Calculated properties

Crystal & Method & Remark & Calculated optical band gap (Tauc) [eV] & Index of refraction at 633 nm \\
\hline
amorphous Zr17.8Ti6.6Nb5.3La3.3O67 & r2SCAN with HSE06's shift & a learned potential made the glass & 4.41 & 2.224 \\